Compound, Symmetry, Case, Method, Remark, EA [eV]
GaMg₂CuS₄, I4̄2m, "(001) surface plane, a half-occupied layer of CuGa termination above 2 S, from the bulk band edges", r²SCAN, -, 3.58
Tb₃WO₉B, P6₃, "(101̄0) surface plane, O termination above O and O, from the bulk band edges", HSE, 4f levels left out, 3.31
Bi2(CO3)3, I213, "(110) surface, ending in half a plane of CO over O, from the bulk band edges", HSE, -, 2.53
Be4Te3Se, P-4m2, "(114) surface, ending in Be4Te3Se over Be4Te3Se, from the bulk band edges", HSE, -, 3.11